Simulation summary

Crystal & Space group & Method & Modulus of elasticity in shear [GPa] & E [GPa] & Poisson's ratio ν & D_calc [g/cm³] & Bulk modulus B [GPa] & Universal anisotropy index (5G_V/GR + KV/KR − 6) \\
\hline
Mg2PtGa2 intermetallic & C2/m & r²SCAN & 24.0 & 65.5 & 0.36 & 6.96 & 78.0 & 1.5 \\
Ba8Ag3Au & R-3m & r2SCAN+rVV10 & 5.6 & 14.6 & 0.30 & 4.53 & 11.9 & 0.23 \\